DFT results

When Ta$_\text{i}$ in zinc blende SiC (q = +3, defect density 1×10²⁰ cm⁻³, without phonon-carrier scattering) is calculated with r²SCAN + T-matrix and Boltzmann transport (remark: this method missed its lab check on dopants that give free carriers; the defect's scattering is probably a little low; may not be converged in the phonon mesh), the 300 K lattice thermal conductivity with phonon MFPs boundary-limited to 20 nm is 24.4 W/(m K), the 300 K lattice thermal conductivity with phonon MFPs boundary-limited to 100 nm is 43.5 W/(m K) and the 300 K lattice thermal conductivity with phonon MFPs boundary-limited to 1000 nm is 58.4 W/(m K).
When Mg$_\text{i}$ in cubic diamond (C) (charge q = 0, n$_{def}$ = 1×10²⁰ cm⁻³) is calculated with HSE06 (partly with r²SCAN force constants) + T-matrix and Boltzmann transport (remark: the same calculation in r2SCAN missed its lab check; from a small supercell, whose images affect the defect strongly), the 300 K lattice thermal conductivity with phonon MFPs boundary-limited to 20 nm is 56.2 W/(m K), the 300 K lattice thermal conductivity with phonon MFPs boundary-limited to 100 nm is 128 W/(m K) and the 300 K lattice thermal conductivity with phonon MFPs boundary-limited to 1000 nm is 228 W/(m K).
We ran PBEsol (partly with r²SCAN force constants) + T-matrix and Boltzmann transport on Mg$_\text{Ga}$ in alpha-Ga$_2$O$_3$ (q = -1, defect density 1×10²⁰ cm⁻³, without phonon-carrier scattering) (remark: the same calculation in r2SCAN missed its lab check on dopants that give free carriers; the defect's scattering is probably a little low) and found that its lattice thermal conductivity perpendicular to the c axis at 300 K is 14.6 W/(m K) and its lattice thermal conductivity along the c axis at 300 K is 15.1 W/(m K).
We ran PBEsol (partly with r²SCAN force constants) + T-matrix and Boltzmann transport on Ta on Si's site in diamond cubic Si (space group Fd-3m) (charge -1, 2 unpaired electrons, no free-carrier scattering, 1e20 defects/cm³) (remark: the same calculation in r2SCAN missed its lab check on dopants that give free carriers; leaves out scattering by the defect's spin or reorientation; from a small supercell, whose images affect the defect strongly) and found that its 300 K lattice thermal conductivity with phonon MFPs boundary-limited to 20 nm is 10.7 W/(m K), its 300 K lattice thermal conductivity with phonon MFPs boundary-limited to 100 nm is 18.6 W/(m K) and its 300 K lattice thermal conductivity with phonon MFPs boundary-limited to 1000 nm is 25.8 W/(m K).